Computed values

[optB88-vdW on rev-vdW-DF2 geometries] bare Rh(111), ordered monolayer of the phosphonic acid C18H39O3P (R-PO(OH)2 → RPO3H* + ½ H2, R = octadecyl), 3.22 molecules per nm², 1 per cell (remark: this kind of calculation missed its lab check; such changes were mostly too negative; noisy by about 0.05 eV): change in work function on coating = -1.62 eV
[r²SCAN] ZrAl3 (I4/mmm), D023 structure, in shear on (010) along [100], other stresses relaxed: distance between the Zr-Al neighbours that the load stretches most (at 0% shear strain) = 2.830 Å, distance between the Zr-Al neighbours that the load stretches most (at 1.4% shear strain) = 2.851 Å, distance between the Zr-Al neighbours that the load stretches most (at 3.5% shear strain) = 2.883 Å, distance between the Zr-Al neighbours that the load stretches most (at 7% shear strain) = 2.941 Å, distance between the Zr-Al neighbours that the load stretches most (at 10.5% shear strain) = 3.004 Å, distance between the Zr-Al neighbours that the load stretches most (at 14% shear strain) = 3.073 Å
[r²SCAN on HSE06 geometries] hafnia (Pca21), titanium substitutional on hafnium adjacent to an yttrium substitutional on hafnium, charge 0, spin 1/2, about C1 symmetry, nucleus: Y with 7 O at 2.14 to 2.55 Å, part of the defect, 4.67 Å from the atom with the most spin (remark: hardly checked against measurements for such a metal; a lower, rearranged state exists; the electron may be partly the host's own; the isotropic part lacks core polarization): isotropic ⁸⁹Y hyperfine coupling a = -1.35 MHz, axial ⁸⁹Y hyperfine coupling b (A∥ = a + 2b) = -1.15 MHz
[RPBE] Cl diffusion along the Mo(110)/Ta-terminated WC-type TaN(0001) coincidence interface, matched at 15:14 surface cells, rotated by 0.4°, TaN strained by 1.4% and -0.7% (remark: the same calculation in r2SCAN missed its lab check; an idealized interface): activation energy including any defect formation (along [-111]) = 3.07 eV, activation energy including any defect formation (along [1-12]) = 2.89 eV, activation energy in the easiest direction minus the bulk's = -0.10 eV, activation energy in the easiest direction minus the bulk's, plus the segregation energy = -0.54 eV
[transition-state theory with Eckart tunneling on ωB97M-V//ωB97X-D3(BJ)] gas-phase silylation Sc(Me-amd)Cp2 + SiH4 → Sc(Me-amd)(SiH3)Cp + CpH, Me-amd: N,N'-dimethylacetamidinate (remark: not checked against measurements): log10 of the reaction probability per collision (100 °C, high-pressure limit) = -31.6, log10 of the reaction probability per collision (200 °C, high-pressure limit) = -25.9, log10 of the reaction probability per collision (300 °C, high-pressure limit) = -22.2, log10 of the reaction probability per collision (400 °C, high-pressure limit) = -19.5
[PBEsol ΔSCF on r²SCAN+rVV10 geometries] OH-terminated AlN(0001) with H2O replacing OH on one in four of the top Al atoms, O atom (in C2H3O2; bonded to C; accepting 2 H bonds from O) of reacted acetic acid (split into C2H3O2 (on Al) and H (on O)), coverage 1.00 per nm² (remark: its lab check passed, but had no case like this; the slab has an unscreened polarization field; the surface is metastable, as it has a lower form; the slab's own field lowers the top's lines by roughly 0.55 eV against the substrate's; other products may be lower): core-level O 1s binding energy (from the vacuum level of the adsorbate-free surface, calibrated to one measured line) = 537.03 eV
[TASK] gallium vacancy in the vicinity of the interface between a pseudomorphic In0.5Ga0.5As layer and InP(001), 2.3 Å into the In0.5Ga0.5As from interface 1, at a site bonded to 4 As (remark: one site in one model; one charge is only metastable; the defect moves or rebonds away from this site; not converged with the cell's size; the same calculation in HSE06 missed its lab check): transition level above valence band of In0.5Ga0.5As (+3/+1) = -0.35 eV, transition level above valence band of In0.5Ga0.5As (+2/+1) = -0.65 eV, transition level above valence band of In0.5Ga0.5As (-1/-2) = -0.25 eV
[r²SCAN] interstitial Ir atom in a-SiC:H with 42% H, charge -1, mean over cells' lowest sites (remark: the glass is a bond-switching model): net spin moment = 0.0 μB
[LAK on r²SCAN geometries] amorphous Ga-Zn-O with Ga:Zn = 1:1, O atom (bonded to 2 Ga and 1 Zn; 3.32 Å from the defect) at an O vacancy holding two H (charge +2; as one H on metal and a hydroxyl; the missing O was bonded to 2 Ga and 1 Zn; nearest metals Ga at 1.9 Å, Ga at 1.9 Å, Ga at 3.5 Å, Zn at 3.8 Å and Ga at 3.8 Å) (remark: such values missed their lab check; a learned potential made the glass; includes a lasting rearrangement of the glass; the sign means little, as η is near 1): quadrupole coupling C_Q of ¹⁷O = -4.76 MHz
[RPBE] Ge at the (11-22)[1-100] symmetric tilt grain boundary of hcp Ru, one solute atom per 0.95 nm² (remark: the same calculation in r2SCAN missed its lab check): segregation energy from a substitutional site in bulk Ru (negative if bound) (most stable site) = -0.34 eV
[rev-vdW-DF2] bilayer of GaSe-type Ga2SSe (Se-Ga-Ga-S from the bottom) on GaS in AbbA CaaC stacking, sites lettered from the bottom, anions in capitals, strained to a common lattice (remark: not checked against measurements): electrostatic potential step (vacuum above minus below) = -214.9 mV, interlayer shear mode of rigid layers = 15.2 cm-1, interlayer breathing mode of rigid layers = 28.2 cm-1
[DD-r²SCAN] zinc blende gallium arsenide, sulfur substitutional on arsenic adjacent to the hydrogen interstitial, in its lowest form at each charge (remark: the pair may not be bound): lowest principal value of the elastic dipole (positive if it expands the crystal) (charge +2, Fermi level at the valence band top) = 4.2 eV, middle principal value of the elastic dipole (positive if it expands the crystal) (charge +2, Fermi level at the valence band top) = 4.7 eV, highest principal value of the elastic dipole (positive if it expands the crystal) (charge +2, Fermi level at the valence band top) = 8.7 eV
[HSE06 on r²SCAN+rVV10 geometries] slab model of the orthorhombic Pca21 Hf0.5Zr0.5O2 (010) surface (free-standing, 6 cation layers), polar axis c, Hf and Zr in alternate planes, with 2 × (O replaced by NH) on each face per 27 Å² cell (remark: not checked against measurements; the bare film is only metastable; sensitive to the arrangement of H): change in ionisation energy from the bare film (from the bulk band edge, mean of both faces) = -1.59 eV
[r²SCAN] Mn substituting for Cu at the coincidence interface of Al-terminated θ-CuAl2(001) with Ta-terminated WC-type TaN(0001), most stable site, one solute atom per 1.08 nm², matched at 3:15 surface cells, rotated by 15°, TaN strained by 0.1% and -3.7% (remark: an idealized interface, with no sites tried inside the TaN): shortest Mn-Al distance from the solute = 2.51 Å, shortest Mn-Cu distance from the solute = 2.53 Å, Hirshfeld magnetic moment of the Mn solute = 2.93 μB, Voronoi volume of the Mn solute = 13.6 Å³
[r²SCAN+rVV10] a shorted capacitor of polar (Pca21) HfO2 (111) between Ru(0001) electrodes, 6 cation planes thick, hcp Ru strained to fit the film, abrupt single-domain model, polarization counted from cubic fluorite, with 1/2 F added for each outermost cation at its top interface, polarized away from the top interface, at the interface that the polarization points away from (remark: not checked against measurements): distance from the film's outermost cations to the electrode's first plane = 3.49 Å, buckling of the electrode's first plane = 0.23 Å, Bader charge of the nearer half of the electrode = 3.39 e/nm², mean Bader charge of the film's outermost F = -0.75 e, mean Bader charge of the film's outermost O = -1.20 e, greatest height of the film's F beyond its outermost cations = 1.65 Å
[r²SCAN+rVV10] Zr adatom on Zn(0001) (remark: this method missed its lab check on metal adatoms): adsorption energy from the free atom (negative if bound) = -3.662 eV
[ωB97M-V//ωB97X-D3(BJ)] the gas-phase dissociation Pd(OH)(hfac)⁻ → Pd(OH) + hfac⁻, hfac: hexafluoroacetylacetonato (remark: not checked against measurements): dissociation energy at 0 K = 1.74 eV
[harmonic transition-state theory on RPBE//rev-vdW-DF2] splitting of chemisorbed CH3CHCH3 into adsorbed CH3CCH3 and a hydrogen adatom on Al-terminated NiAl(100): log10 of the forward rate constant in s⁻¹ (200 °C) = 0.7, log10 of the forward rate constant in s⁻¹ (300 °C) = 2.9, log10 of the forward rate constant in s⁻¹ (400 °C) = 4.5, log10 of the backward rate constant in s⁻¹ (300 °C, per site at unit coverages) = 3.4
[rev-vdW-DF2] Al_6 on single-layer MoTe2, unreacted with the surface (remark: the same calculation in r2SCAN+rVV10 missed its lab check): energy of the heaped or upright form less the flat-lying form = -0.61 eV
[r²SCAN on r²SCAN+rVV10 geometries] hydroxylated wurtzite ZnO(0001), with 5.6 bridging OH per nm², Mo atom (bonded to 6 F, and to O of the surface) of intact adsorbed MoF6, coverage 0.92 per nm² (remark: the slab has an unscreened polarization field; partly dissociated, with a bond stretched by over 18%; a bond of the surface opens; less sure, as electrons probably drifted into a level that the hole pulls down): Bader charge of Mo (with the core hole, counting its charge) = 2.71 e, adsorbate's gain of Bader electrons with the core hole (which overstates the charge transfer) = 0.69
[harmonic transition-state theory on rev-vdW-DF2] acac elimination, SiI3OC(CH3)(CHC(CH3)(O))* → acac* + SiI3*, on Ni/Si-terminated NiSi(010) (b < a < c axis convention), acac: acetylacetonate (remark: this method missed its lab check on barriers; an adsorbate has partly split; it probably has a faster way to split; only an estimate, as no saddle converged): log10 of the backward rate constant in s⁻¹ (300 °C, per site at unit coverages) = -2.9
[optB88-vdW on rev-vdW-DF2 geometries] bare Au(111), ordered monolayer of the phosphonic acid C11H26NO3P (R-PO(OH)2 → RPO3H* + ½ H2, R = 11-aminoundecyl), 3.92 molecules per nm², 2 per cell (remark: not checked against measurements; without the herringbone reconstruction): reaction energy per molecule (from the uncoated surface and the gas, negative if favourable) = -1.84 eV
[HSE06 on r²SCAN geometries] amorphous In-Ga-O with In:Ga = 3:1, O atom (bonded to 4 In at 2.12 to 2.29 Å), defect-free, quenched sample 7 (remark: such values missed their lab check; a learned potential made the glass): quadrupole coupling C_Q of ¹⁷O = -1.89 MHz
[r²SCAN ΔSCF on r²SCAN+rVV10 geometries] hydroxylated (111) surface of bixbyite-type In2O3 with a bridging OH coverage of 3.4 nm⁻², surface O atom (bonded to In, and to Sn of the adsorbate; accepting an H bond from O; 0.7 Å above the adsorbate-free surface's top heavy atom) beside the adsorbed product of the step O-H* + Sn(NMe2)4 → O-Sn(NMe2)3* + HNMe2, coverage 0.56 per nm² (remark: its lab check passed, but had no case like this; the product may have lower forms): core-level O 1s binding energy (from the vacuum level of the adsorbate-free surface, calibrated to one measured line) = 534.11 eV, core-level O 1s binding-energy shift (relative to the substrate's own line) = 0.24 eV, initial-state part of the O 1s shift (relative to the substrate's own line) = -0.06 eV, final-state (screening) part of the O 1s shift (relative to the substrate's own line) = 0.30 eV